First-principles data

- TaAu2 intermetallic (I4/mmm, no. 139): PET-MAD, in a cluster expansion on structures that the potential relaxed and DFT didn't ordering energy from an MLIP-based cluster expansion 87 meV/atom